Simulation summary

Within r²SCAN+rVV10, an O atom (in OH; bonded to H, and to C of the surface; accepting an H bond from O, donating an H bond to O) of reacted H2O (split into CH4O (with CH3 from the slab, with no bond to the surface) and H (on O)) on α-cristobalite SiO₂(101) with a surface OCH₃ density of 4.9 nm⁻² (0.61 nm⁻² coverage) (remark: other products may be lower) is found to have a d_O-H of 0.97 Å, an O(adsorbate)-C(surface) bond distance of 1.43 Å, a hydrogen-bond distance to the H of the donor O–H group of 1.72 Å, a H-bond distance between its own H and the accepting O atom of 1.96 Å and a height h above the top non-H atom of the adsorbate-free slab of 0.2 Å.